DFT results

La2Ni2Sn in C2/c by r2SCAN => CIELAB lightness L* 78, CIELAB a* -1, CIE b* 1, C* 1